Computed values

isolated slab with 5 metal-atom layers built from bulk ferroelectric Pca21 HfO2 in the (111) orientation, c as the polar axis, uptake of 5 H2O per surface in a 45 Å² cell by LDA on r²SCAN+rVV10 geometries (remark: not checked against measurements) -> energy of the parent bulk crystal relative to the bulk monoclinic (P21/c) phase 48.6 meV per cation
freestanding (112)-oriented tetragonal ZrO2 (P42/nmc) thin film with a thickness of 8 cation layers, indices referred to a 3.6 × 3.6 × 5.2 Å cell, 1 × (2 N substituting for 3 O) per 37 Å² surface cell on each side by r²SCAN+rVV10 (remark: not checked against measurements) -> energy of the parent bulk crystal relative to the bulk monoclinic (P21/c) phase 60.9 meV per cation
isolated slab with 4 metal-atom layers built from bulk ferroelectric Pca21 Hf0.5Zr0.5O2 in the (001) orientation, c-axis bulk polarization, alternating hafnium and zirconium planes, uncovered surfaces, face polarity assigned as cut by one-shot HSE06 on r²SCAN+rVV10 orbitals and geometries (remark: not checked against measurements) -> energy of the parent bulk crystal relative to the bulk monoclinic (P21/c) phase 66.7 meV per cation